DFT results

- MgWPd₆ (space group P4/mmm, #123): HSE DOS near E_F (about ±0.4 eV) 0.266 states/eV per atom
- Li₂Y₂IBr₇ (space group Cm, #8): rev-vdW-DF2 E_form -2.0 eV/atom